First-principles data

Q: What does RPBE on rescaled r2SCAN geometries give for a free-standing (001) slab, 1.14 nm thick, of TaP [I41md, #109] (8 atomic layers, unlike faces with the top one Ta-terminated, with 9 Cl atoms/nm² adsorbed in an ordered layer on the top face) (remark: not checked against measurements)?
A: The chlorine adsorption energy ΔE_ads per adatom (referenced to ½ Cl2, negative if favorable, without zero-point correction) is -3.07 eV.

Q: What does RPBE on rescaled r2SCAN geometries give for a free-standing (110) slab, 1.13 nm thick, of CoSi2 [Fm-3m, #225] (6 atomic layers, with 5 Cl atoms/nm² adsorbed in an ordered layer on the top face) (remark: not checked against measurements)?
A: The chlorine adsorption energy ΔE_ads per adatom (referenced to ½ Cl2, negative if favorable, without zero-point correction) is -1.54 eV.

Task: estimate the PBEsol on rescaled r2SCAN geometries result for a free-standing (0001) slab, 0.71 nm thick, of WC [P-6m2, #187] (5 atomic layers, both faces W-terminated, with 6.8 Cl atoms/nm² adsorbed in an ordered layer on the top face) (remark: not checked against measurements; the adsorbed atoms are so close that they probably repel and overlap).
Answer: chlorine adsorption energy ΔE_ads per adatom (referenced to ½ Cl2, negative if favorable, without zero-point correction) -2.63 eV

Task: estimate the RPBE on rescaled r2SCAN geometries result for a free-standing 1.24 nm thick (010) film of TiSi2 [Fddd] (with a the shortest axis and c the longest, 18 atomic layers, both faces Si-terminated and cut 0.72 Å above the next Ti layer, with 4.9 Cl atoms/nm² adsorbed in an ordered layer on the top face) (remark: not checked against measurements).
Answer: chlorine adsorption energy ΔE_ads per adatom (referenced to ½ Cl2, negative if favorable, without zero-point correction) -2.14 eV